Calculated properties

We ran PBE+D4 on an ultrathin sheet of rhombohedral ordered In₀.₅Ga₀.₅S [R3m] (4-layer stack) (remark: doubtful) and found that its CBM depth below vacuum is 5.3 eV.